Calculated properties

Task: estimate the result of a mean-field microkinetic model on rev-vdW-DF2 (worse than guessing on published processes) for thermal ALD of IrAl on Al/Ir-terminated IrAl(110) from IrF6, then Al(CH3CH(CH2)CH3)3 (doses: 10 Pa for 2 s then 100 Pa for 10 s, with 5 s purges) (remark: this model missed its lab check; saturation is unsure, as dense layers rebuild the surface; no growth of IrAl, with solid AlF3 favoured; that may be false, as this functional puts deposition too far uphill).
Answer: net number of Al atoms deposited per unit area per cycle at 200 °C 0.00 atoms/nm² and net number of Ir atoms deposited per unit area per cycle at 200 °C 0.00 atoms/nm²